Crystal  Symmetry  System  Functional  Result
TiCoGe  P$\bar{6}$2m  -  DFT-LDA  near-Fermi-level density of states (DOS, window half-width ≈ 0.4 eV) 0.775 states/eV per atom; largest single-site spin moment (m$_{max}$) 0.000 μ_B
YbTlSSe  R3m  neutral Yb-on-Tl antisite, 28-atom cell  DFT (PBEsol)  near-Fermi-level density of states (DOS, window half-width ≈ 0.4 eV) 1.316 states/eV per atom